First-principles data

[rSCAN] RbKNaSb in P63mc, No. 186: calculated smallest direct gap = 0.668 eV
[HSE06+D3(BJ)] HoSCl in Pmmn, No. 59, uniaxial strain ε = -0.75% along [001]: net magnetic moment μ = 1.33 μB/atom
[PBEsol] In2Ga2Sb3As in R3m, No. 160: atomic volume = 30.1 Å³ per atom
[PBEsol] HfWTi2Si4 in Pmm2, No. 25 (remark: without LO-TO splitting): highest phonon wavenumber at q = 0 (without LO–TO splitting) = 429 cm-1